With r2SCAN+U, we obtain for the (100) surface of rutile MnF2 in P42/mnm (ending in F over Mn, from the bulk band edges) an electron affinity χ of 3.39 eV. Calculations on the (111) surface of PdIn in Pm-3m (ending in In over Pd) with DFT (r2SCAN) yield an electron work function of 4.47 eV. With r2SCAN+rVV10, we obtain for the (10-1) Gd(NO3)(OH)2 surface in P2_1, no. 4 (2 O termination above H) a computed E_gap at the surface of 4.00 eV. With r2SCAN+rVV10 with HSE06 band edges, we obtain for oxygen on the bromine site (OBr) in CsNb4Br11 in Pmma, no. 51 (Wyckoff position 4j (0.09, 0.5, 0.22), chemical potential limit giving the lowest defect formation energy) a defect formation energy at mid-gap of 1.06 eV. With hybrid DFT (HSE06), we obtain for Br migration by the interstitial mechanism in BN (zinc-blende, charge +1) (remark: this method missed its lab check) an E_mig for diffusion in three dimensions of 5.77 eV. With hybrid DFT (HSE06), we obtain for the (11-20) CsNO3 surface in P3_1, no. 144 (O termination above half a plane of O, Cs2N2O2 (out of Cs3N3O2), 2 O (out of 3 O) and O, from the bulk band edges) an ionization potential of 7.17 eV. Calculations on the (001) Ba9Ge4O surface in I4/m, no. 87 (Ba9Ge4O termination above Ba9Ge4O) with DFT (r2SCAN) yield an E_surf of 0.52 J/m^2. With r2SCAN with HSE06 band edges, we obtain for beryllium on the aluminum site (BeAl) in β-AlF3 (crystallographic site 4a located at 0, 0, 0) (remark: further charges may be stable) a no. of unpaired electrons for defect charge 0 of 1 and a no. of unpaired electrons for defect charge -1 of 0.00. Calculations on a magnesium-on-erbium antisite defect (MgEr) in Er2MgSe4 spinel with r2SCAN+rVV10 with HSE06 band edges (remark: further charges may be stable) yield an unpaired electron count excluding 4f shells at charge 0 of 1 and an unpaired electron count excluding 4f shells at charge -1 of 0.00. Calculations on sulfur on the oxygen site (SO) in Li5ReO6 in C2/m, no. 12 (on the 4i (0.27, 0, 0.73) site) with r2SCAN with HSE06 band edges (remark: further charges may be stable) yield a full width at half maximum of the emission band at 300 K for hole capture at charge 0 of 0.64 eV. Calculations on interstitial selenium (Se_i) in BaGa2Se4 in Cccm, no. 66 with r2SCAN+rVV10 with HSE06 band edges yield a no. of unpaired electrons for defect charge +2 of 0.00, a no. of unpaired electrons for defect charge 0 of 0.00 and a no. of unpaired electrons for defect charge -1 of 1. Calculations on Mn migration by the vacancy mechanism in pyroxmangite (MnSiO3) in P-1 (charge: 2, path: the easiest that leads in all three directions) with r2SCAN+U on a learned potential's paths yield an Em (3D) of 2.08 eV. With r2SCAN+rVV10 on a learned potential's paths, we obtain for migration of the bromine vacancy in Zn2(TeO3)Br2 in Pccn, no. 56 (ion charge: -1, path: the easiest) an Em of 0.73 eV. With DFT (r2SCAN), we obtain for the (001) HoMnSi surface in Pnma, no. 62 (Ho termination above Si) an E_surf of 1.62 J/m^2. With r2SCAN+rVV10 with HSE06 band edges, we obtain for interstitial hydrogen (H_i) in ScSbSe3 in R3m, no. 160 (remark: further charges may be stable) a (+/-) level relative to the valence band maximum of 0.73 eV and a (+/-) level's depth below the conduction band minimum of 0.51 eV. Calculations on the (10-11) NiAs-type TiAs surface (half a plane of Ti termination above As) with DFT (r2SCAN) yield an E_surf of 1.52 J/m^2. With r2SCAN+rVV10, we obtain for the (0001) W3MoSe8 surface in P-6m2, no. 187 (Se termination above Mo, from the bulk band edges) an electron affinity χ of 4.05 eV. Calculations on La on Hf's site next to Ta on Hf's site in HfO2 in Pca21 with hybrid DFT (HSE06) yield a (+/0) level relative to the valence band maximum of 0.59 eV, a (+/0) level's depth below the conduction band minimum of 5.50 eV, a (0/-) level relative to the valence band maximum of 4.80 eV, a (0/-) level's depth below the conduction band minimum of 1.29 eV, a (-/3-) level relative to the valence band maximum of 5.26 eV and a (-/3-) level's depth below the conduction band minimum of 0.82 eV. With DFT (r2SCAN), we obtain for the (100) La2Al4O9 surface in Pbam, no. 55 (La (out of LaAlO2) termination above AlO2 (out of LaAlO2) and 2 O) a mean in-plane tensile surface stress of -0.1 N/m. Calculations on N on O's site in Ba2LaBiO6 in C2/m (site 8j at 0.04 0.26 0.31) with r2SCAN with HSE06 band edges (remark: further charges may be stable) yield a no. of unpaired electrons for defect charge +3 of 0.00, a no. of unpaired electrons for defect charge +2 of 1, a no. of unpaired electrons for defect charge 0 of 1 and a no. of unpaired electrons for defect charge -1 of 0.00. Calculations on S migration by the vacancy mechanism in SiC in F-43m (3C, on Si's site, paired with a vacancy of Si, charge +1, unpaired electrons: 1) with hybrid DFT (HSE06) yield a barrier to long-range migration in three dimensions of 6.13 eV and a peak energy of the highest guest-atom jump of 1.81 eV. With hybrid DFT (HSE06), we obtain for the (110) double perovskite Ba2MgWO6 surface in Fm-3m, no. 225 (2 O termination above Ba2MgWO2, from the bulk band edges) an electron affinity χ of 2.60 eV. Calculations on the (11-20) Y3CoAlS7 surface in P6_3, no. 173 (Y termination above YS, from the bulk band edges) with DFT (r2SCAN) yield an electron affinity χ of 3.73 eV. Calculations on the (101) SrPtIn surface in Pnma, no. 62 (SrPt termination above Sr) with DFT (r2SCAN) yield an electron work function of 2.64 eV.